With r2SCAN, we obtain for InAlAsBi (space group P3m1) an average volume per atom of 30.0 Å3/atom.
Calculations on N$_2$NbV (space group P-3m1, No. 164) with LDA (remark: doubtful: it includes the strain energy of another functional's geometry) yield an E$_f$ of -1.43 eV/atom.
With PET-OMat-S (machine-learned potential), we obtain for B$_2$C$_2$Gd (space group P4/mbm, No. 127) an average volume per atom of 10.5 Å3/atom.
Calculations on anticotunnite sodium sulphide with r2SCAN yield an energy relative to the P63/mmc phase of -59.92 meV atom⁻¹.
With PBE, we obtain for Al$_3$Ni$_2$Rh (space group P-3m1, No. 164) an E$_f$ of -0.77 eV/atom.
Calculations on Ga$_2$InN$_6$Y$_3$ (space group P3m1, No. 156) with PET-OMAD-S (machine-learned potential) yield a polycrystalline shear modulus in the Voigt-Reuss-Hill approximation of 37.64 GPa, a VRH Young's modulus of 102.7 GPa, an elastic tensor component C$_{11}$ of 174.6 GPa, an elastic tensor component C$_{12}$ of 97.66 GPa, an elastic tensor component C$_{13}$ of 103.7 GPa and an elastic tensor component C$_{33}$ of 182.3 GPa.
Calculations on tetragonal zirconium oxysulfide (space group P4/nmm, No. 129) with r2SCAN (remark: doubtful) yield an orientationally averaged electronic relative permittivity ε$_r$,∞ of 9.227 and an isotropically averaged refractive index n(λ → ∞) of 3.038.
With PBE, we obtain for Co$_4$NbTa (space group F-43m, No. 216) an average volume per atom of 12.6 Å3/atom.